Simulation summary

r²SCAN predicts that Zr2GaGeTe2 (P-4m2) has an electrical resistivity of a square nanowire 8 nm wide at 300 K (r2SCAN) of 51.0 μΩ cm.
HSE gives Ag2PbGeS4 (Ama2) a computed bandgap of 2.5 eV. In the lab, it shows a band gap of 1.68 eV (orthorhombic).
r²SCAN predicts that PdBaSb (P6_3/mmc) has a ρ_el-ph (T = 300 K, lowest-resistivity direction) of 22.32 μΩ cm, an electrical resistivity anisotropy ratio (max/min) of 28.46, a phonon-limited resistivity at 77 K from the Ziman formula (r2SCAN) of 7.16 μΩ cm, a r2SCAN phonon-limited TCR at 300 K of 0.34 % per K, a r2SCAN Drude scattering time τ at 300 K of 8.8 fs and a ħω_p (r²SCAN) of 4.11 eV.
PBEsol, harmonic predicts that SnNb4B2S (P-6m2) has a minimum PBEsol ω_opt at Γ (< 0 if imaginary) of 91 cm⁻¹, a PBEsol wavenumber of the highest mode at q = 0 with no LO-TO correction of 662 cm⁻¹, a PBEsol frequency of the softest cell-doubling mode (negative values denote imaginary modes) of 52 cm⁻¹, a most negative phonon frequency (PBEsol, 0 if no imaginary modes) of 0 cm⁻¹, an upper edge of the PBEsol phonon spectrum of 662 cm⁻¹ and a mean vibrational frequency calculated with the PBEsol functional of 307 cm⁻¹.
r²SCAN predicts that PdLiH (P4/mmm) has a lowest principal value of ρ_e-ph at 300 K from the r2SCAN functional of 2.76 μΩ cm, a maximum-to-minimum directional resistivity ratio from the r²SCAN functional of 1.71, a phonon-limited resistivity at 77 K from the Ziman formula (r2SCAN) of 0.37 μΩ cm, a r2SCAN phonon-limited TCR at 300 K of 0.537 % per K, a r2SCAN Drude scattering time τ at 300 K of 28.1 fs and a ħω_p (r²SCAN) of 6.76 eV.
r2SCAN+rVV10 gives AuBiO2 (R-3m) a net magnetic moment μ of 0.0 μB per atom.
r²SCAN predicts that RbReO4 (I41/a) has an average volume per atom of 19 Å3/atom.
HSE gives ZnNaP (P4/nmm) a net magnetic moment μ of 0.0 μB per atom.
GGA-PBE predicts that BeLiGe (F-43m) has an average volume per atom of 14 Å3/atom.
r²SCAN predicts that ZnGeP2 (Pmc21) has a formation energy of -0.3 eV per atom. As measured, ZnGeP2 (I-42d) has a formation enthalpy of -96.7 kJ/mol.
HSE gives chalcopyrite ZnSiP2 a formation energy of -0.4 eV per atom. Experimentally, it has a formation enthalpy of -123.9 kJ/mol.
r²SCAN predicts that Ga7Ni6 (R-3) has a net magnetic moment μ of 0.0 μB per atom.
r2SCAN+rVV10 with independent particles and HSE06's gap, at 589 nm gives Cs2Br5Cl (P2_1/m) a birefringence Δn at 589 nm for a photon energy below the direct gap of 0.796 and an index of refraction at λ = 589 nm (if hν is below the direct bandgap) of 2.13.
r²SCAN predicts that Ir3Zr7 (P4/mbm) has a net magnetic moment μ of 0.0 μB per atom.
r²SCAN gives Ni2YCaAs2 (P6_3/mmc) a formation energy of -1.1 eV per atom.
DD-r2SCANH with spin-orbit coupling gives Be10P2Se7 (P3m1) a computed bandgap of 2.6 eV.
r²SCAN predicts that Ho2O2CN2 (P-3m1) has a shear elastic modulus of 29 GPa and a Young's modulus (Y) of 80 GPa.
r²SCAN gives CsCaN3Cl2 (Pnma) a formation energy of -1.3 eV per atom.
r2SCAN+rVV10 gives Be2Li2SiAs (P4mm) an average volume per atom of 14 Å3/atom.
LAK gives Ag7Mg8LiSb8 (I-4m2) a formation energy of -0.2 eV per atom.
GW (G0W0@r2SCAN) predicts that Mg3P2 (P-3m1) has a computed bandgap of 2.3 eV. When Mg3P2 (Ia-3) is measured, the band gap is 1.6 eV (approximate value).
r2SCAN+rVV10 gives SrCdBi2 (I4/mmm) a calculated density of 8.29 g/cc, a ΔE vs. competing phases of -17 meV per atom, a cohesive energy of 2.69 eV per atom and a N(E_F) of 0.19 per eV per atom. Measurements on it find a density of 8.35 g/cm³ (SrZnBi2 type, single crystal, X-ray density, X-ray diffraction).
r2SCAN+rVV10 gives GaInCl6 (P312) a formation energy of -1.4 eV per atom.
r²SCAN predicts that In4Zn2Sr3P6 (R-3m) has an effective mass of electrons of 0.23 m_e.
r²SCAN gives BaSbO2I (Cmcm) an optical dielectric constant calculated with r2SCAN of 4.33.
r2SCAN+rVV10 predicts that CsIBr2 (R-3m) has a calculated density of 4.54 g/cc, a ΔE vs. competing phases of -45 meV per atom and a cohesive energy of 2.43 eV per atom. Measurements on CsIBr2 (Pnma) find a density of 4.25 g/cm³.
HSE predicts that Sr2NbO3N (Immm) has a net magnetic moment μ of 0.0 μB per atom.
phonons alone in PBEsol, at 300 K predicts that ZnPt2 (I4/mmm) has an electron MFP at 300 K of 19.6 nm.
HSE gives KNH2 (P21/m) a computed minimum direct band gap of 3.70 eV.
r²SCAN predicts that CaNaSb (P4/nmm) has a formation energy of -0.9 eV per atom.
r2SCAN, from the optical spectrum predicts that PdMg2Sb (Fm-3m) has an intraband plasma energy ħω_p of 6.87 eV.
r2SCAN+rVV10 predicts that TlC2O2 (P-1) has an average volume per atom of 15 Å3/atom.